Simulation summary

With r2SCAN, we obtain for Ru replacing Ni at the (101) twin boundary in NiSi with the MnP structure (Ni substitutional site, 1.7 Å off the boundary plane, 1 solute/1.01 nm²) (remark: not checked against measurements) a segregation energy from a substitutional site in bulk NiSi (negative if bound) of 0.12 eV.